DFT results

## titanium-doped GeO<sub>2</sub> in the rutile (P42/mnm) structure (Ti on 6.25% of Ge sites, 2.2×10²¹ Ti atoms per cm³), neutral dopants in a periodic supercell, undoped r2SCAN lattice parameters, without SOC
LAK on r²SCAN geometries results
remark: not checked against measurements
ΔE<sub>VBM</sub> (doped minus undoped, host cores aligned): -0.006 eV
retained spectral weight at the valence band maximum (VBM): 100 %
Ti character at the top of the valence band: 0.1 %
E<sub>C</sub>(doped) − E<sub>C</sub>(undoped) with the host cores aligned: 0.285 eV
spectral weight P<sub>Km</sub>(k) of the conduction band edge state: 90 %
titanium character of the conduction band edge: 1.9 %

## InP (F-43m) at a substitutional Hg doping level of 3.1×10²⁰ cm⁻³ (In-site dopant fraction x = 1.56%), periodically arranged neutral impurities, cell dimensions from r2SCAN+rVV10 for the undoped crystal, no spin-orbit interaction
LAK on r²SCAN geometries results
remark: not checked against measurements
ΔE<sub>VBM</sub> (doped minus undoped, host cores aligned): 0.091 eV
retained spectral weight at the valence band maximum (VBM): 86 %
Hg character at the top of the valence band: 4.2 %
E<sub>C</sub>(doped) − E<sub>C</sub>(undoped) with the host cores aligned: 0.016 eV
spectral weight P<sub>Km</sub>(k) of the conduction band edge state: 100 %
mercury character of the conduction band edge: 0.5 %

## ZnO (P63mc) with Ca on 1.39% of the Zn sites (5.9×10²⁰ cm⁻³), periodic array of neutral dopants, at the undoped r2SCAN lattice, no spin-orbit coupling
r²SCAN results
remark: not checked against measurements
ΔE<sub>VBM</sub> (doped minus undoped, host cores aligned): -0.002 eV
retained spectral weight at the valence band maximum (VBM): 98 %
Ca character at the top of the valence band: 0.1 %
E<sub>C</sub>(doped) − E<sub>C</sub>(undoped) with the host cores aligned: 0.042 eV
spectral weight P<sub>Km</sub>(k) of the conduction band edge state: 98 %
calcium character of the conduction band edge: 0.3 %

## Ca-doped InAs (F-43m, 6.25% of In sites substituted, 1.1×10²¹ cm⁻³), periodically arranged neutral impurities, cell dimensions from r2SCAN+rVV10 for the undoped crystal, no spin-orbit interaction
HSE06 on r²SCAN geometries results
remark: not checked against measurements
ΔE<sub>VBM</sub> (doped minus undoped, host cores aligned): 0.020 eV
retained spectral weight at the valence band maximum (VBM): 96 %
Ca character at the top of the valence band: 2.5 %
E<sub>C</sub>(doped) − E<sub>C</sub>(undoped) with the host cores aligned: 0.253 eV
spectral weight P<sub>Km</sub>(k) of the conduction band edge state: 87 %
calcium character of the conduction band edge: 0.4 %

## wurtzite CdSe (P63mc) with In on 2.78% of the Cd sites (4.9×10²⁰ cm⁻³), periodic array of neutral dopants, at the undoped r2SCAN+rVV10 lattice, no spin-orbit coupling
TASK on r²SCAN geometries results
remark: not checked against measurements
ΔE<sub>VBM</sub> (doped minus undoped, host cores aligned): -0.028 eV
retained spectral weight at the valence band maximum (VBM): 98 %
In character at the top of the valence band: 0.1 %
E<sub>C</sub>(doped) − E<sub>C</sub>(undoped) with the host cores aligned: -0.142 eV
spectral weight P<sub>Km</sub>(k) of the conduction band edge state: 94 %
indium character of the conduction band edge: 6.5 %

## GaSb (F-43m) at a substitutional Ge doping level of 5.5×10²⁰ cm⁻³ (Sb-site dopant fraction x = 3.12%), periodically arranged neutral impurities, cell dimensions from r2SCAN+rVV10 for the undoped crystal, no spin-orbit interaction
TASK on r²SCAN geometries results
remark: not checked against measurements
ΔE<sub>VBM</sub> (doped minus undoped, host cores aligned): 0.062 eV
retained spectral weight at the valence band maximum (VBM): 99 %
Ge character at the top of the valence band: 2.2 %
E<sub>C</sub>(doped) − E<sub>C</sub>(undoped) with the host cores aligned: 0.033 eV
spectral weight P<sub>Km</sub>(k) of the conduction band edge state: 99 %
germanium character of the conduction band edge: 1.8 %

## Zn<sub>2</sub>SnO<sub>4</sub> (P<sub>4122</sub>) doped with 1.5×10^21 cm^-3 Al on Zn sites (6.25% substitution), uncharged dopants in a regular array, each next to 6 oxygen atoms, r2SCAN lattice as before doping, point symmetry 2 at the dopant, SOC ignored
HSE06 on r²SCAN geometries results
remark: not checked against measurements
ΔE<sub>VBM</sub> (doped minus undoped, host cores aligned): -0.058 eV
retained spectral weight at the valence band maximum (VBM): 83 %
Al character at the top of the valence band: 0.0 %
E<sub>C</sub>(doped) − E<sub>C</sub>(undoped) with the host cores aligned: -0.230 eV
spectral weight P<sub>Km</sub>(k) of the conduction band edge state: 99 %
aluminum character of the conduction band edge: 1.0 %

## Ti-doped 4H-SiC (P6₃mc, 3.0×10²¹ cm⁻³, 6.25% of Si sites substituted), ordered array of neutral impurities on quasi-cubic (k) sites, 4 nearest-neighbor C, pure host's r2SCAN lattice, local symmetry 3m, spin-orbit coupling neglected
LAK on r²SCAN geometries results
remark: not checked against measurements; another form is close in energy, and other methods may prefer it
ΔE<sub>VBM</sub> (doped minus undoped, host cores aligned): -0.139 eV
retained spectral weight at the valence band maximum (VBM): 87 %
Ti character at the top of the valence band: 1.0 %
E<sub>C</sub>(doped) − E<sub>C</sub>(undoped) with the host cores aligned: -0.028 eV
spectral weight P<sub>Km</sub>(k) of the conduction band edge state: 76 %
titanium character of the conduction band edge: 26 %